Calculated properties

Mg₂BrI₃ in Pm was studied in MACE-MPA-0+D3(BJ) (machine-learned potential), where its Hill-averaged shear modulus GH equals 9.46 GPa, its E_Hill equals 23.95 GPa and its ν (Hill average) equals 0.266.